crystal & system & method & remark & result \\
\hline
Zn on the Si site near the a-SiO2/a-InGaZnO4 heterointerface (interface model 2) & 5.7 Å from interface 2 in a-SiO2, coordinated by 4 O & TASK & one site in one model; the same calculation in HSE06 missed its lab check & (-1/-2) charge transition level above the VBM of amorphous InGaZnO4 1.11 eV \\
N on O's site near the interface of amorphous Al2O3 on amorphous InGaZnO4 & 2.7 Å into the amorphous Al2O3 from interface 1 & TASK & one site in one model; a metastable level in HSE06; includes a wider rearrangement of the stack; an unsure charge correction; its depth differs with its charge; the same calculation in HSE06 missed its lab check & (+4/+3) charge transition level above the VBM of amorphous InGaZnO4 1.14 eV \\
interstitial O near the interface of amorphous HfO2 on amorphous InGaZnO4 & 3.9 Å into the amorphous HfO2 from interface 1, bonded to 3 Hf + 1 O at charge +2, bonded to 3 Hf at charge -2 & r2SCAN meta-GGA & one site in one model; one charge is only metastable; not converged with the cell's size; the same calculation in HSE06 missed its lab check & (0/-1) charge transition level above the VBM of amorphous InGaZnO4 1.73 eV \\